Bi2 Na2 O1 Sc2 (space group #139) by DFT-r2SCAN → interband part of Im ε(ω) at a photon energy of 3 eV 11, interband part of Im ε(ω) at a photon energy of 5 eV 4.9
Ag2 Au2 Ca7 (space group #44) by DFT-r2SCAN → interband part of Im ε(ω) at a photon energy of 3 eV 2.8, interband part of Im ε(ω) at a photon energy of 5 eV 3.4
Ca1 Fe2 P2 (space group #139) by DFT-r2SCAN → interband part of Im ε(ω) at a photon energy of 0.5 eV 30, interband part of Im ε(ω) at a photon energy of 0.75 eV 27, interband part of Im ε(ω) at a photon energy of 1 eV 20, interband part of Im ε(ω) at a photon energy of 1.25 eV 20, interband part of Im ε(ω) at a photon energy of 1.5 eV 24, interband part of Im ε(ω) at a photon energy of 2 eV 21
Ag1 B1 Pd3 (space group #38) by DFT-r2SCAN → interband part of Im ε(ω) at a photon energy of 3 eV 8.9, interband part of Im ε(ω) at a photon energy of 5 eV 5.9
C3 La2 Ni5 (space group #127) by DFT-r2SCAN → interband part of Im ε(ω) at a photon energy of 0.5 eV 60, interband part of Im ε(ω) at a photon energy of 0.75 eV 33, interband part of Im ε(ω) at a photon energy of 1 eV 26, interband part of Im ε(ω) at a photon energy of 1.25 eV 26, interband part of Im ε(ω) at a photon energy of 1.5 eV 22, interband part of Im ε(ω) at a photon energy of 2 eV 13
Sr2Ru2CP2 (space group C2/m) by DFT-r2SCAN → interband part of Im ε(ω) at a photon energy of 0.5 eV 28, interband part of Im ε(ω) at a photon energy of 0.75 eV 19, interband part of Im ε(ω) at a photon energy of 1 eV 14, interband part of Im ε(ω) at a photon energy of 1.25 eV 15, interband part of Im ε(ω) at a photon energy of 1.5 eV 12, interband part of Im ε(ω) at a photon energy of 2 eV 13
Au2 Ca1 Ga2 Mg1 (space group #164) by DFT-r2SCAN → interband part of Im ε(ω) at a photon energy of 0.5 eV 10, interband part of Im ε(ω) at a photon energy of 0.75 eV 10, interband part of Im ε(ω) at a photon energy of 1 eV 17, interband part of Im ε(ω) at a photon energy of 1.25 eV 29, interband part of Im ε(ω) at a photon energy of 1.5 eV 23, interband part of Im ε(ω) at a photon energy of 2 eV 13
Al3 Au1 Ca2 (space group #194) by DFT-r2SCAN → interband part of Im ε(ω) at a photon energy of 0.5 eV 46, interband part of Im ε(ω) at a photon energy of 0.75 eV 64, interband part of Im ε(ω) at a photon energy of 1 eV 50, interband part of Im ε(ω) at a photon energy of 1.25 eV 35, interband part of Im ε(ω) at a photon energy of 1.5 eV 28, interband part of Im ε(ω) at a photon energy of 2 eV 19
Co1 Fe3 Sc2 (space group #166) by DFT-r2SCAN → interband part of Im ε(ω) at a photon energy of 0.5 eV 29, interband part of Im ε(ω) at a photon energy of 0.75 eV 37, interband part of Im ε(ω) at a photon energy of 1 eV 54, interband part of Im ε(ω) at a photon energy of 1.25 eV 35, interband part of Im ε(ω) at a photon energy of 1.5 eV 38, interband part of Im ε(ω) at a photon energy of 2 eV 22
Cu2 Te3 (space group #12) by r²SCAN+rVV10 → interband part of Im ε(ω) at a photon energy of 3 eV 5.9, interband part of Im ε(ω) at a photon energy of 5 eV 7.6
La2 Rh3 Sn4 Zn1 (space group #115) by DFT-r2SCAN → interband part of Im ε(ω) at a photon energy of 3 eV 8.8, interband part of Im ε(ω) at a photon energy of 5 eV 8.1
Ag1 Ni2 Zn9 (space group #123) by DFT-r2SCAN → interband part of Im ε(ω) at a photon energy of 3 eV 13, interband part of Im ε(ω) at a photon energy of 5 eV 5.0
Al3 Pd12 Zr1 (space group #123) by DFT-r2SCAN → interband part of Im ε(ω) at a photon energy of 3 eV 13, interband part of Im ε(ω) at a photon energy of 5 eV 6.6
Nb1 Se4 Zr1 (space group #10) by r²SCAN+rVV10 → interband part of Im ε(ω) at a photon energy of 3 eV 4.0, interband part of Im ε(ω) at a photon energy of 5 eV 9.7
Mg5Rh2Pt (space group Pbam) by DFT-r2SCAN → interband part of Im ε(ω) at a photon energy of 0.5 eV 75, interband part of Im ε(ω) at a photon energy of 0.75 eV 48, interband part of Im ε(ω) at a photon energy of 1 eV 36, interband part of Im ε(ω) at a photon energy of 1.25 eV 27, interband part of Im ε(ω) at a photon energy of 1.5 eV 20, interband part of Im ε(ω) at a photon energy of 2 eV 17
Cd2 Sc1 Sn1 (space group #123) by DFT-r2SCAN → interband part of Im ε(ω) at a photon energy of 0.5 eV 22, interband part of Im ε(ω) at a photon energy of 0.75 eV 20, interband part of Im ε(ω) at a photon energy of 1 eV 27, interband part of Im ε(ω) at a photon energy of 1.25 eV 39, interband part of Im ε(ω) at a photon energy of 1.5 eV 45, interband part of Im ε(ω) at a photon energy of 2 eV 25
Na2 Sn3 Zn1 (space group #8) by DFT-r2SCAN → interband part of Im ε(ω) at a photon energy of 0.5 eV 25, interband part of Im ε(ω) at a photon energy of 0.75 eV 18, interband part of Im ε(ω) at a photon energy of 1 eV 21, interband part of Im ε(ω) at a photon energy of 1.25 eV 22, interband part of Im ε(ω) at a photon energy of 1.5 eV 24, interband part of Im ε(ω) at a photon energy of 2 eV 24
Ca1 La1 Ni2 Sb2 (space group #194) by DFT-r2SCAN → interband part of Im ε(ω) at a photon energy of 0.5 eV 39, interband part of Im ε(ω) at a photon energy of 0.75 eV 20, interband part of Im ε(ω) at a photon energy of 1 eV 21, interband part of Im ε(ω) at a photon energy of 1.25 eV 14, interband part of Im ε(ω) at a photon energy of 1.5 eV 11, interband part of Im ε(ω) at a photon energy of 2 eV 12
C14 zirconium dialuminide by DFT-r2SCAN → interband part of Im ε(ω) at a photon energy of 0.5 eV 57, interband part of Im ε(ω) at a photon energy of 0.75 eV 43, interband part of Im ε(ω) at a photon energy of 1 eV 40, interband part of Im ε(ω) at a photon energy of 1.25 eV 41, interband part of Im ε(ω) at a photon energy of 1.5 eV 29, interband part of Im ε(ω) at a photon energy of 2 eV 24
Ag1 B3 Pt6 (space group #8) by DFT-r2SCAN → interband part of Im ε(ω) at a photon energy of 0.5 eV 88, interband part of Im ε(ω) at a photon energy of 0.75 eV 75, interband part of Im ε(ω) at a photon energy of 1 eV 47, interband part of Im ε(ω) at a photon energy of 1.25 eV 34, interband part of Im ε(ω) at a photon energy of 1.5 eV 30, interband part of Im ε(ω) at a photon energy of 2 eV 21
Ga4 V5 (space group #139) by DFT-r2SCAN → interband part of Im ε(ω) at a photon energy of 3 eV 23, interband part of Im ε(ω) at a photon energy of 5 eV 10
Eu2O2Te (space group I4/mmm) by DFT-r2SCAN → interband part of Im ε(ω) at a photon energy of 3 eV 0.55, interband part of Im ε(ω) at a photon energy of 5 eV 5.5
S1 Se1 Ta1 (space group #160) by r²SCAN+rVV10 → interband part of Im ε(ω) at a photon energy of 0.5 eV 0.00, interband part of Im ε(ω) at a photon energy of 0.75 eV 0.55, interband part of Im ε(ω) at a photon energy of 1 eV 2.2, interband part of Im ε(ω) at a photon energy of 1.25 eV 1.1, interband part of Im ε(ω) at a photon energy of 1.5 eV 4.6, interband part of Im ε(ω) at a photon energy of 2 eV 3.9
Th2Ni17-type Ti2Be17 by DFT-r2SCAN → interband part of Im ε(ω) at a photon energy of 0.5 eV 60, interband part of Im ε(ω) at a photon energy of 0.75 eV 42, interband part of Im ε(ω) at a photon energy of 1 eV 32, interband part of Im ε(ω) at a photon energy of 1.25 eV 28, interband part of Im ε(ω) at a photon energy of 1.5 eV 25, interband part of Im ε(ω) at a photon energy of 2 eV 18